DFT results

r2SCAN+rVV10 gives La<sub>4</sub>PtSe<sub>2</sub>S in P2/m, no. 10 an ε<sub>2</sub> at 3 eV excluding the intraband (Drude) term of 4.3 and an ε<sub>2</sub> at 5 eV excluding the intraband (Drude) term of 7.1.

r2SCAN predicts that Sr<sub>2</sub>RhCuAl<sub>4</sub> in Amm2, no. 38 has an ε<sub>2</sub> at 3 eV excluding the intraband (Drude) term of 11 and an ε<sub>2</sub> at 5 eV excluding the intraband (Drude) term of 5.0.

r2SCAN+rVV10 predicts that Au<sub>2</sub>TeSe in Cm, no. 8 has an ε<sub>2</sub> at 3 eV excluding the intraband (Drude) term of 5.6 and an ε<sub>2</sub> at 5 eV excluding the intraband (Drude) term of 12.

r2SCAN predicts that Ti<sub>3</sub>Fe<sub>5</sub> in P4/mmm, no. 123 has an ε<sub>2</sub> at 3 eV excluding the intraband (Drude) term of 19 and an ε<sub>2</sub> at 5 eV excluding the intraband (Drude) term of 8.0.